Relaxed structures from a DFT study of the C vacancy at the perfect screw dislocation in SiC (F-43m)

They can include metastable forms and reference structures, such as a clean host or a free molecule. Learned potentials proposed many of the starting structures, and made any amorphous part.

The defect in the dipole's cell (C287Si288, charge +2), relaxed in r2SCAN:
575
Lattice="16.3671 -15.1168 1.5399 15.8743 15.1168 -1.5401 0 0 12.3218" pbc="T T T"
Si 23.159 7.867 -0.756
C 10.639 7.194 -0.563
C 21.37 7.256 -0.605
C 19.591 4.756 -0.459
Si 10.641 5.305 -0.517
Si 12.422 7.831 -0.457
Si 19.551 10.422 -0.461
C 14.235 4.712 -0.385
Si 16.009 5.36 -0.385
C 16 7.246 -0.411
Si 17.779 7.891 -0.445
C 12.415 9.721 -0.421
C 17.769 9.779 -0.396
Si 14.193 10.368 -0.354
Si 14.262 2.825 -0.278
C 14.166 12.255 -0.234
Si 15.933 12.912 -0.209
C 10.924 -0.39 0.049
Si 31.328 0.31 0.034
C 15.867 14.798 -0.013
Si 26.015 0.309 0.082
Si 4.418 0.366 0.074
C 19.798 -2.8 0.31
Si 10.878 -2.278 0.296
C 4.37 2.247 0.303
Si 27.715 2.808 0.334
Si 21.571 -2.159 0.383
C 25.916 2.168 0.429
C 9.129 -2.99 0.524
Si 6.145 2.865 0.508
Si 9.097 -4.817 0.6
C 6.142 4.754 0.587
C 23.407 -5.345 0.681
Si 24.078 5.334 0.672
C 24.069 7.219 0.729
C 7.287 -5.368 0.838
Si 7.937 5.334 0.82
C 7.943 7.228 0.778
Si 25.195 -4.77 0.927
Si 22.293 2.811 0.878
C 22.295 4.7 0.858
Si 9.737 7.822 0.937
C 25.176 -2.804 1.022
Si 20.467 7.897 0.97
C 20.462 9.788 1.03
Si 5.42 -2.139 1.148
C 8.269 -0.462 1.123
C 9.803 2.146 1.075
C 11.55 4.688 1.068
Si 13.329 5.329 1.132
Si 18.685 5.382 1.089
C 13.319 7.218 1.099
C 18.682 7.266 1.074
Si 15.099 7.863 1.132
Si 11.522 10.342 1.111
C 3.647 -2.803 1.206
C 20.521 2.231 1.164
Si 11.574 2.797 1.176
C 16.911 4.737 1.161
C 15.085 9.75 1.177
Si 16.863 10.398 1.173
Si 26.974 -2.246 1.254
C 15.167 2.197 1.296
Si 16.93 2.853 1.262
C 16.83 12.284 1.295
Si 20.597 0.372 1.389
C 18.837 -0.29 1.51
Si 9.946 0.266 1.462
Si 15.23 0.312 1.502
C 26.868 -0.365 1.561
C 5.312 -0.259 1.583
C 13.479 -0.347 1.553
Si 1.746 0.339 1.559
Si 28.676 0.294 1.594
Si 13.521 -2.232 1.746
C 15.402 -12.921 1.756
Si 17.175 -12.266 1.778
C 17.101 -2.826 1.766
Si 18.867 -2.174 1.781
C 28.605 2.171 1.824
Si 3.473 2.873 1.846
C 17.154 -10.379 1.882
Si 13.586 -9.783 1.919
Si 18.931 -9.736 1.944
Si 15.352 -7.252 1.921
C 15.343 -5.364 1.883
Si 17.118 -4.716 1.883
C 11.758 -2.886 1.852
C 11.801 -10.428 1.983
C 13.572 -7.899 1.955
C 18.927 -7.845 1.97
C 20.71 -5.317 2.022
Si 11.767 -4.77 1.957
Si 8.18 -2.25 2.01
Si 9.989 -7.285 2.117
Si 20.709 -7.213 2.07
C 9.988 -5.409 2.12
C 22.511 -2.792 2.068
Si 6.994 0.442 2.11
C 7.051 2.307 2.1
Si 25.014 2.806 2.082
Si 22.498 -4.708 2.162
C 24.984 4.686 2.154
Si 23.161 7.872 2.319
Si 6.378 -4.699 2.441
C 23.207 2.213 2.383
C 8.857 4.697 2.432
Si 21.373 5.36 2.446
C 26.106 -5.405 2.484
C 6.384 -2.798 2.54
Si 8.858 2.803 2.496
C 10.634 7.21 2.522
C 21.374 7.247 2.464
Si 24.291 -2.267 2.613
C 19.591 4.745 2.612
Si 10.643 5.315 2.565
Si 12.419 7.837 2.625
Si 17.777 7.888 2.633
Si 19.548 10.415 2.617
Si 19.595 2.867 2.709
C 14.231 4.706 2.695
Si 16.006 5.356 2.694
C 15.998 7.242 2.668
C 12.407 9.727 2.664
C 17.767 9.774 2.683
Si 14.186 10.37 2.73
C 27.872 -2.885 2.771
Si 2.724 -2.177 2.814
C 12.48 2.163 2.778
C 17.836 2.222 2.815
Si 14.253 2.817 2.801
Si 29.642 -2.233 2.869
Si 23.043 0.511 2.933
C 14.155 12.259 2.853
Si 15.925 12.913 2.877
Si 12.534 0.281 3.041
Si 17.892 0.34 3.012
C 10.732 -0.374 3.132
C 2.621 -0.294 3.067
C 16.144 -0.319 3.06
C 21.432 -0.272 3.056
C 29.593 -0.347 3.074
Si 31.348 0.311 3.103
Si 4.36 0.357 3.148
C 15.857 14.798 3.08
Si 26.09 0.283 3.203
C 18.072 -12.891 3.296
Si 14.511 -12.292 3.333
C 14.425 -2.862 3.301
Si 16.186 -2.205 3.267
C 14.481 -10.407 3.436
Si 16.259 -9.759 3.431
Si 14.442 -4.748 3.414
C 19.775 -2.802 3.396
Si 10.834 -2.251 3.375
C 4.368 2.248 3.384
Si 27.71 2.809 3.426
C 19.827 -10.359 3.492
C 16.248 -7.871 3.463
Si 12.674 -7.28 3.513
Si 18.026 -7.228 3.493
C 12.669 -5.398 3.483
C 18.018 -5.337 3.451
Si 19.795 -4.7 3.517
Si 21.541 -2.172 3.482
C 24.413 -0.47 3.525
C 25.929 2.152 3.522
Si 10.902 -9.8 3.568
Si 21.607 -9.732 3.632
C 10.892 -7.924 3.614
C 21.607 -7.847 3.642
C 9.046 -2.821 3.599
Si 6.134 2.92 3.599
Si 9.066 -4.743 3.676
C 6.137 4.782 3.675
Si 23.398 -7.256 3.805
C 23.405 -5.366 3.759
Si 24.071 5.342 3.757
C 24.066 7.224 3.806
C 7.281 -5.354 3.917
Si 7.94 5.341 3.903
C 7.942 7.231 3.862
Si 25.213 -4.826 4.006
C 22.276 4.738 3.957
Si 9.734 7.827 4.036
Si 20.463 7.894 4.045
C 25.243 -2.991 4.09
Si 22.229 2.88 4.059
C 11.545 4.678 4.149
C 20.456 9.78 4.107
Si 5.42 -2.161 4.226
C 9.785 2.118 4.178
C 16.91 4.733 4.238
Si 13.327 5.324 4.213
Si 18.684 5.378 4.166
C 13.318 7.215 4.179
C 18.68 7.261 4.15
Si 15.099 7.861 4.212
Si 11.512 10.34 4.205
C 3.645 -2.814 4.284
Si 26.997 -2.279 4.331
C 20.477 2.24 4.263
Si 11.565 2.782 4.264
Si 16.926 2.849 4.339
C 15.086 9.749 4.257
Si 16.864 10.398 4.253
C 15.165 2.194 4.372
C 16.831 12.286 4.375
Si 20.481 0.364 4.535
C 13.475 -0.352 4.598
C 27.037 -0.39 4.607
C 5.253 -0.294 4.641
C 18.753 -0.293 4.6
Si 15.222 0.307 4.558
Si 6.975 0.415 4.628
Si 9.901 0.241 4.72
Si 1.744 0.339 4.654
Si 28.738 0.284 4.668
C 15.41 -12.92 4.836
C 17.082 -2.833 4.849
Si 13.514 -2.238 4.812
Si 17.179 -12.266 4.858
C 11.752 -2.893 4.908
Si 18.839 -2.178 4.865
C 28.619 2.167 4.902
Si 3.473 2.873 4.93
C 17.155 -10.38 4.962
Si 13.584 -9.783 5.002
Si 18.931 -9.738 5.025
C 13.57 -7.899 5.038
Si 15.349 -7.254 5.003
C 15.338 -5.368 4.966
Si 11.764 -4.775 5.025
Si 17.11 -4.721 4.965
C 11.802 -10.428 5.068
C 18.923 -7.851 5.05
Si 20.704 -7.223 5.148
C 20.697 -5.333 5.1
C 22.482 -2.835 5.122
Si 9.986 -7.285 5.18
C 9.984 -5.409 5.168
Si 22.482 -4.728 5.23
C 24.382 -0.495 5.195
C 7.04 2.239 5.159
Si 24.969 2.809 5.167
C 24.972 4.694 5.234
Si 8.174 -2.301 5.267
Si 23.158 7.872 5.403
Si 6.369 -4.713 5.528
Si 24.284 -2.324 5.517
C 23.156 2.229 5.52
C 8.849 4.691 5.511
Si 21.356 5.396 5.542
C 21.365 7.268 5.546
C 26.097 -5.404 5.597
C 6.366 -2.826 5.641
C 8.263 -0.471 5.609
Si 8.838 2.795 5.575
Si 10.641 5.306 5.647
C 10.638 7.196 5.603
C 19.582 4.758 5.698
C 16.002 7.243 5.748
Si 12.421 7.832 5.707
Si 17.781 7.889 5.713
C 12.412 9.721 5.746
Si 19.552 10.42 5.697
Si 19.574 2.882 5.804
C 14.237 4.709 5.776
Si 16.011 5.357 5.775
C 17.77 9.776 5.763
Si 14.188 10.367 5.811
C 27.856 -2.891 5.879
Si 2.728 -2.172 5.895
C 12.501 2.166 5.86
C 17.819 2.224 5.903
Si 14.263 2.822 5.882
C 14.156 12.255 5.935
Si 29.625 -2.236 5.965
Si 15.925 12.91 5.957
C 16.1 -0.321 6.147
C 21.343 -0.302 6.086
Si 26.013 0.246 6.089
Si 12.62 0.28 6.12
Si 17.841 0.34 6.099
Si 23.058 0.418 6.103
C 10.926 -0.391 6.209
C 29.572 -0.351 6.19
C 2.649 -0.288 6.156
Si 31.33 0.308 6.205
Si 4.416 0.366 6.238
C 15.855 14.796 6.163
Si 16.168 -2.207 6.348
C 18.071 -12.891 6.38
Si 14.513 -12.291 6.413
C 14.408 -2.861 6.382
C 14.483 -10.407 6.516
Si 16.259 -9.76 6.511
C 16.247 -7.874 6.543
C 18.013 -5.343 6.532
Si 14.433 -4.747 6.495
C 19.757 -2.816 6.47
Si 10.878 -2.279 6.457
Si 21.517 -2.166 6.522
C 4.37 2.247 6.465
Si 27.688 2.79 6.49
C 19.827 -10.358 6.574
Si 10.892 -9.796 6.648
Si 12.668 -7.277 6.594
Si 18.023 -7.231 6.573
C 12.658 -5.392 6.564
Si 19.787 -4.706 6.594
C 25.895 2.121 6.574
Si 21.606 -9.724 6.723
C 10.882 -7.91 6.694
C 21.607 -7.84 6.727
C 9.129 -2.99 6.684
Si 6.145 2.865 6.669
C 6.142 4.754 6.748
C 23.395 -5.349 6.839
Si 9.097 -4.816 6.76
Si 24.067 5.355 6.841
Si 23.399 -7.246 6.886
C 7.942 7.23 6.938
C 24.068 7.235 6.89
C 7.287 -5.365 6.997
C 22.262 4.786 7.041
Si 7.937 5.335 6.981
Si 25.176 -4.746 7.089
Si 22.24 2.936 7.097
Si 9.734 7.83 7.1
Si 20.466 7.904 7.134
C 25.143 -2.818 7.184
C 9.805 2.145 7.237
C 11.553 4.687 7.229
C 18.683 7.269 7.235
C 20.463 9.792 7.189
Si 5.42 -2.139 7.308
C 8.271 -0.462 7.284
C 20.484 2.251 7.336
Si 11.576 2.796 7.338
C 16.912 4.737 7.324
Si 13.332 5.327 7.293
Si 18.685 5.386 7.255
C 13.322 7.216 7.26
Si 15.101 7.861 7.292
C 15.088 9.748 7.337
Si 11.513 10.35 7.274
Si 16.865 10.396 7.333
C 3.648 -2.804 7.365
Si 26.933 -2.248 7.414
Si 16.928 2.853 7.431
C 15.167 2.196 7.462
C 16.83 12.282 7.455
Si 9.949 0.266 7.623
Si 20.442 0.364 7.573
C 26.802 -0.374 7.691
C 5.313 -0.259 7.744
C 13.476 -0.349 7.719
C 18.726 -0.295 7.675
Si 1.738 0.337 7.727
Si 15.224 0.31 7.67
Si 28.621 0.285 7.748
C 15.405 -12.921 7.92
Si 17.175 -12.267 7.94
C 17.077 -2.835 7.927
Si 13.519 -2.234 7.909
Si 18.831 -2.176 7.937
C 17.154 -10.38 8.043
C 15.335 -5.37 8.045
Si 17.107 -4.722 8.043
C 11.757 -2.886 8.014
C 28.592 2.166 7.978
Si 3.472 2.873 8.008
C 11.792 -10.438 8.141
Si 13.578 -9.79 8.079
Si 18.93 -9.736 8.105
C 13.567 -7.904 8.116
C 18.925 -7.847 8.131
Si 15.347 -7.257 8.082
Si 11.766 -4.769 8.119
Si 20.705 -7.214 8.228
C 20.701 -5.321 8.181
C 22.483 -2.797 8.207
Si 8.182 -2.249 8.171
Si 24.981 2.817 8.233
Si 9.988 -7.28 8.279
C 9.988 -5.405 8.281
Si 22.485 -4.703 8.309
Si 6.995 0.442 8.271
C 7.052 2.308 8.261
C 24.984 4.701 8.308
Si 23.044 0.48 8.504
Si 23.162 7.883 8.485
C 26.098 -5.393 8.647
Si 6.38 -4.696 8.602
C 23.169 2.326 8.567
C 8.858 4.699 8.592
Si 21.368 5.396 8.634
C 21.37 7.273 8.639
C 6.386 -2.796 8.701
Si 24.24 -2.219 8.748
Si 8.859 2.803 8.657
Si 10.645 5.315 8.725
C 10.636 7.21 8.68
C 19.59 4.762 8.784
C 16 7.242 8.83
Si 12.421 7.838 8.784
Si 17.78 7.889 8.796
C 12.409 9.729 8.821
C 17.769 9.774 8.844
Si 19.551 10.416 8.78
C 27.847 -2.875 8.941
C 12.483 2.163 8.941
Si 19.598 2.884 8.886
C 14.233 4.705 8.858
Si 16.009 5.356 8.858
Si 14.189 10.371 8.888
Si 2.725 -2.179 8.974
Si 29.619 -2.233 9.034
C 17.839 2.229 8.991
Si 14.255 2.817 8.967
C 14.154 12.26 9.009
Si 15.925 12.912 9.034
C 21.399 -0.242 9.112
C 2.621 -0.296 9.229
C 16.138 -0.318 9.242
Si 12.537 0.282 9.208
Si 17.88 0.346 9.197
C 15.849 14.798 9.237
C 10.735 -0.373 9.296
C 29.531 -0.348 9.251
Si 31.313 0.309 9.273
Si 4.36 0.357 9.309
Si 16.184 -2.204 9.435
Si 25.953 0.273 9.363
C 18.069 -12.892 9.459
Si 14.499 -12.298 9.489
C 14.424 -2.862 9.466
C 19.762 -2.798 9.548
Si 10.837 -2.249 9.538
C 24.225 -0.421 9.523
C 4.368 2.249 9.545
C 14.477 -10.411 9.595
Si 16.256 -9.761 9.591
C 16.247 -7.873 9.623
C 12.67 -5.397 9.645
C 18.017 -5.336 9.612
Si 14.442 -4.747 9.577
Si 21.509 -2.12 9.571
Si 27.696 2.803 9.571
C 19.827 -10.358 9.653
Si 10.899 -9.798 9.724
Si 12.674 -7.279 9.673
Si 18.025 -7.227 9.653
Si 19.793 -4.694 9.671
C 25.916 2.156 9.667
Si 21.607 -9.73 9.793
C 10.894 -7.921 9.774
C 21.608 -7.844 9.802
Si 9.068 -4.739 9.838
C 9.048 -2.818 9.761
Si 6.135 2.921 9.759
C 6.138 4.784 9.835
C 23.405 -5.357 9.915
Si 24.073 5.351 9.916
Si 23.399 -7.254 9.962
C 7.944 7.236 10.021
C 24.071 7.232 9.967
C 7.283 -5.345 10.08
C 22.283 4.751 10.132
Si 7.941 5.342 10.062
Si 25.206 -4.811 10.163
Si 22.292 2.875 10.157
Si 9.737 7.827 10.192
Si 20.464 7.899 10.219
C 25.215 -2.937 10.254
C 9.785 2.119 10.338
C 11.546 4.678 10.309
Si 18.686 5.384 10.336
C 13.319 7.215 10.338
C 18.681 7.266 10.317
C 20.456 9.784 10.275
C 3.648 -2.814 10.445
Si 5.422 -2.16 10.386
C 20.522 2.26 10.424
Si 11.565 2.782 10.425
C 16.912 4.738 10.405
Si 13.328 5.324 10.373
Si 15.1 7.861 10.372
C 15.088 9.75 10.415
Si 11.52 10.343 10.36
Si 16.866 10.399 10.413
Si 26.972 -2.265 10.503
C 15.169 2.197 10.539
Si 16.932 2.854 10.51
C 16.835 12.287 10.532
Si 20.575 0.389 10.65
Si 15.229 0.311 10.735
C 26.888 -0.379 10.823
C 5.255 -0.293 10.801
C 13.48 -0.349 10.768
C 18.822 -0.28 10.777
Si 1.74 0.338 10.812
Si 28.661 0.286 10.848
Si 6.976 0.416 10.787
Si 9.901 0.242 10.882
C 15.398 -12.922 10.996
Si 17.172 -12.269 11.018
C 17.098 -2.824 11.014
Si 13.518 -2.235 10.978
Si 18.862 -2.166 11.029
C 17.153 -10.381 11.123
C 15.343 -5.364 11.128
Si 17.117 -4.714 11.127
C 11.755 -2.891 11.071
C 28.601 2.169 11.061
Si 3.472 2.873 11.09
C 11.8 -10.429 11.224
Si 13.582 -9.784 11.16
Si 18.931 -9.737 11.185
C 13.572 -7.899 11.199
C 18.927 -7.846 11.211
Si 15.351 -7.252 11.164
Si 11.767 -4.772 11.187
Si 9.99 -7.281 11.34
Si 20.709 -7.219 11.308
C 9.987 -5.405 11.33
C 20.707 -5.319 11.259
C 22.5 -2.813 11.281
C 7.041 2.24 11.319
Si 25.014 2.822 11.291
Si 22.497 -4.736 11.39
Si 8.174 -2.3 11.429
C 24.988 4.7 11.39
Si 23.425 0.21 11.557
C 23.262 2.139 11.584
C 26.101 -5.396 11.747
Si 6.369 -4.711 11.692
Si 24.281 -2.41 11.714
Si 8.838 2.795 11.736
C 8.849 4.691 11.671
Si 21.374 5.376 11.702
C 6.367 -2.824 11.804
C 8.263 -0.471 11.77
C 27.861 -2.885 12.031
C 12.499 2.168 12.021
Si 19.602 2.879 11.955
Si 2.731 -2.172 12.053
Si 29.633 -2.235 12.118
C 17.841 2.228 12.066
C 21.611 -0.292 12.224
C 2.652 -0.288 12.311
C 16.138 -0.313 12.316
C 29.56 -0.348 12.338
Si 12.618 0.282 12.283
Si 17.897 0.346 12.268
C 18.068 -12.892 12.539
C 14.42 -2.855 12.545
Si 16.185 -2.2 12.513
Si 14.505 -12.294 12.571
C 14.481 -10.408 12.676
C 19.827 -10.356 12.735
Si 16.259 -9.759 12.672
C 16.251 -7.871 12.704
Si 18.029 -7.226 12.734
C 12.664 -5.388 12.725
C 18.026 -5.334 12.692
Si 14.44 -4.742 12.656
Si 10.902 -9.79 12.805
Si 12.673 -7.273 12.754
Si 19.804 -4.696 12.758
Si 21.607 -9.724 12.883
C 10.888 -7.906 12.854
C 21.61 -7.836 12.887
Si 23.403 -7.25 13.049
